Calculated properties

1. La3Pd4Al2 in C2/m: r²SCAN principal component of the electric field gradient at the aluminum site 2.49 ×10²¹ V/m², η_Q(Al) 0.18, magnitude of the Al quadrupole coupling constant 8.82 MHz, highest ν_NQR(Al) 2.63 MHz
2. SrPdGe in P213: r²SCAN real permittivity ε′ at 633 nm 0.19, imaginary part of the dielectric function at 633 nm 16
3. monoclinic Sr5C4S in Cm, No. 8: r²SCAN formation energy per atom -0.52 eV per atom
4. hexagonal Zr2Co3Al in P6_3/mmc, No. 194: r²SCAN magnetic moment 0.18 μB/atom
5. MoPd9Zn2 in P4/mmm: r²SCAN formation energy per atom -0.25 eV per atom
6. orthorhombic PbYCuTe3 in Cmcm, No. 63: r2SCAN+rVV10 electron effective mass along the b axis 0.35 m_0, a-axis electron effective mass 0.40 m_0, conduction-band effective mass along c 0.55 m_0
7. monoclinic Zn2SiF8 in C2/m, No. 12: HSE computed electronic band gap 7.23 eV
8. tetragonal CaCu3Ga4 in P4/mmm, No. 123: r²SCAN electron occupation of the 3d subshell per copper atom 9.7, occupied Cu 3d band centre relative to E_F -3.50 eV, electron occupation of the 4s subshell per gallium atom 1.2, occupied Ga 4s band centre relative to E_F -6.28 eV, electron occupation of the 4p subshell per gallium atom 2.3, occupied Ga 4p band centre relative to E_F -3.49 eV